* YFe4Pd2 (P42/mnm): r²SCAN ΔE_f -0.17 eV per atom
* NiPd2Zn (P4/mmm): r²SCAN ΔE_f -0.26 eV per atom